First-principles data

α-cristobalite SiO2(101) with 4.9 single silanols per nm², band of the Hf-Cl stretch of Cl bonded to Hf (the higher in wavenumber of 2 such; one mode per cell) at the reacting site after the step O-HfCl3* + N2H4 → O-HfCl2(NHNH2)* + HCl (earlier: HfCl4 binds at O-H and loses Cl as HCl), 1.6 nm² cell | r2SCAN+rVV10 (remark: not checked against measurements; the product may have lower forms; less sure, as it couples to atoms that were held) | infrared intensity (per cell, field normal to the surface): 14 km/mol
amorphous InGaZnO4 of low density (5.24 g/cm³), In atom (bonded to 5 O; 2.53 Å from the defect) at an O vacancy (charge 0; the missing O was bonded to 1 In, 1 Ga and 1 Zn; nearest metals Zn at 1.6 Å, Ga at 1.8 Å, In at 2.5 Å, Zn at 2.6 Å and In at 3.1 Å) | DFT (r2SCAN) (remark: such values missed their lab check, which had only other elements; a learned potential made the glass) | quadrupole coupling C_Q of ¹¹⁵In: -354 MHz | field-gradient asymmetry η: 0.51
freestanding HfO2 membrane with (101) faces and 8 cation layers, derived from the monoclinic P21/c polymorph, bare surfaces | r2SCAN+rVV10 (remark: not checked against measurements) | mean bond length of O bound to 2 cations (at the surface): 1.98 Å | mean Bader charge of O bound to 2 cations (at the surface): -1.26 e | mean bond length of O bound to 3 cations (at the surface): 2.11 Å | mean Bader charge of O bound to 3 cations (at the surface): -1.32 e | mean bond length of O bound to 4 cations (at the surface): 2.18 Å | mean Bader charge of O bound to 4 cations (at the surface): -1.36 e